Calculated properties

| Formula | Symmetry | Case | Method | Remark | Result |
|---|---|---|---|---|---|
| anatase TiO2 | I41/amd | vacancy of O next to a vacancy of Ti, in its lowest form at each charge | DFT-HSE06 | an unsure charge correction; not checked against measurements | change in formation energy at a hydrostatic volume change of +1.5% (charge -2, Fermi level at the valence band top) -182 meV; change in formation energy at +2% biaxial strain in the (001) plane (charge -2, Fermi level at the valence band top) -599 meV; change in formation energy at +1% strain under uniaxial stress along [100] in the most favourable orientation (charge -2, Fermi level at the valence band top) -124 meV |
| InGaZnO4 (IGZO) | P2/m, monoclinic | nitrogen-on-oxygen substitution paired with a nitrogen-on-oxygen substitution, ordered cation arrangement, most stable geometry at each charge q | DFT-HSE06 | the supercell may bias an open shell's anisotropy; a charge isn't stable at this strain; not checked against measurements | change in formation energy at a hydrostatic volume change of +1.5% (charge +1, Fermi level at the valence band top) -76 meV; change in formation energy at +2% biaxial strain in the (001) plane (charge +1, Fermi level at the valence band top) 205 meV |